Task: estimate the MS-B86bl result for Pt substituting for Ni in Cr2NiB2 [Immm] (1 in 7) (remark: doubtful: it includes the strain energy of another functional's geometry).
Answer: energy of substitution 1.06 eV

Task: estimate the GGA-PBEsol result for Sn substituting for Ga (next to 6 Cr, 4 Ga and 4 Mn) in Cr3MnGa2 [P4mm] (1 in 8).
Answer: energy of substitution 1.14 eV

Q: What does HSE give for Ti at the Ca position in orthorhombic CaF2 (1 in every 8 substituted) (remark: doubtful: it includes the strain energy of another functional's geometry)?
A: The energy of substitution is 2.80 eV.

Task: estimate the rVV10 result for I at the Se position (site 3 of 5) in Mo3VSe7Te [Cm, No. 8] (1 in every 28 substituted).
Answer: energy of substitution 0.29 eV

Q: What does TM give for Rh at the Si position in B20 CoSi (1 in every 16 substituted) (remark: doubtful: it includes the strain energy of another functional's geometry)?
A: The energy of substitution is 2.84 eV.

Q: What does SG4 give for In substituting for Hg in MgHg2SSe2 [Cmc21] (1 in 12) (remark: doubtful: it includes the strain energy of another functional's geometry)?
A: The energy of substitution is -0.19 eV.

Q: What does PET-MAD-S 1.6 (machine-learned potential) give for Si at the Sb position (site 1 of 4) in In3AlAs2Sb2 [Cm, No. 8] (1 in every 8 substituted)?
A: The energy of substitution is 1.00 eV.

Q: What does r2SCAN+rVV10 give for Fe substituting for Co in CaCo2BP [I4mm] (1 in 10)?
A: The energy of substitution is 0.40 eV.

Q: What does GGA-PBEsol give for Si at the Al position in BaZn3Al4 [P4/mmm, No. 123] (1 in every 16 substituted) (remark: doubtful)?
A: The energy of substitution is 0.20 eV.

Q: What does LDA give for Sc at the Cu position in Cu3AsS4 [P-43m, No. 215] (1 in every 12 substituted) (remark: doubtful: it includes the strain energy of another functional's geometry)?
A: The energy of substitution is -2.70 eV.

Task: estimate the r²SCAN result for P at the O position (next to 3 Sn) in Mn2Sn3O8 [C2/m, No. 12] (1 in every 16 substituted).
Answer: energy of substitution 4.63 eV

Task: estimate the r2SCAN+SOC result for P at the Ge position (site 6 of 7) in Sn8Ge7Si [P1, No. 1] (1 in every 14 substituted) (remark: doubtful: it includes the strain energy of another functional's geometry).
Answer: energy of substitution 0.47 eV

Q: What does GGA-PBEsol give for Bi at the Sn position in paolovite (Pd2Sn) (1 in every 8 substituted)?
A: The energy of substitution is 1.22 eV.

Q: What does LDA give for S substituting for I in TlBr2I [P63/mmc] (1 in 8)?
A: The energy of substitution is 1.75 eV.

Task: estimate the r2SCAN+rVV10 result for Ba at the Sr position in Sr2Pd3 [C2/c, No. 15] (1 in every 12 substituted) (remark: doubtful: it includes the strain energy of another functional's geometry).
Answer: energy of substitution 0.07 eV

Task: estimate the r2SCAN+SOC result for K at the Ca position in Ba2CaTaO6 [C2/m, No. 12] (1 in every 4 substituted) (remark: doubtful: it includes the strain energy of another functional's geometry).
Answer: energy of substitution 6.47 eV

Q: What does PET-OMat-S (machine-learned potential) give for Se at the Ga position in chalcopyrite AgGaTe2 (1 in every 8 substituted)?
A: The energy of substitution is 1.99 eV.

Task: estimate the LDA result for Bi at the Ti position (8-fold site) in D88 Ti5Si3 (1 in every 30 substituted) (remark: doubtful: it includes the strain energy of another functional's geometry).
Answer: energy of substitution 4.54 eV

Q: What does r²SCAN give for Bi at the Au position in TiAu2 [I4/mmm, No. 139] (1 in every 18 substituted)?
A: The energy of substitution is 2.42 eV.

Q: What does r2SCAN+SOC give for N substituting for B (site 2 of 5) in MgB7 [C2/m] (1 in 56)?
A: The energy of substitution is 0.28 eV.

Task: estimate the LDA result for Zr substituting for Mo in alpha-MoB2 [P6/mmm] (1 in 18) (remark: doubtful: it includes the strain energy of another functional's geometry).
Answer: energy of substitution -2.05 eV

Task: estimate the HSE result for Sb substituting for Se in Cs2AgNbSe4 [C2/c] (1 in 16).
Answer: energy of substitution 2.45 eV

Q: What does optB88-vdW give for Hf at the Ti position (site 2 of 2) in Th2S3-type Ti2O3 (1 in every 16 substituted) (remark: doubtful: it includes the strain energy of another functional's geometry)?
A: The energy of substitution is -0.33 eV.

Task: estimate the r²SCAN result for Y at the Lu position (site 3 of 4) in Sr3Lu4O9 [R3, No. 146] (1 in every 8 substituted).
Answer: energy of substitution -0.05 eV